Calculated properties

compound & space group & functional & formation energy per atom [eV per atom] & lab value \\
\hline
Be(NO3)2·4H2O & I-42d & r2SCAN+rVV10 & -1.02 & Be(NO3)2(H2O)4 (phase not stated): formation enthalpy = -1936 kJ/mol \\
orthorhombic Al3Co2Y3 & #62 & r²SCAN & -0.36 & - \\
orthorhombic AlCa6Mg5 & #71 & r²SCAN & -0.11 & - \\
tetragonal AgO4Ru & #82 & r²SCAN & -0.58 & - \\
tetragonal Ge3Ti4W & #140 & r²SCAN & -0.62 & - \\
monoclinic BrCaO2Tl & #11 & r²SCAN & -1.72 & - \\
tetragonal CrNi2Pt9 & #123 & r²SCAN & -0.17 & - \\
LaRu & Pnma & r²SCAN & -0.17 & - \\
monoclinic AgS3SnY & #11 & r²SCAN & -1.10 & - \\
hexagonal AlPdY & - & r²SCAN & -0.90 & - \\
orthorhombic NbPt2 & #71 & r²SCAN & -0.77 & - \\
orthorhombic Cs2PtTe2 & #71 & r2SCAN+rVV10 & -0.98 & - \\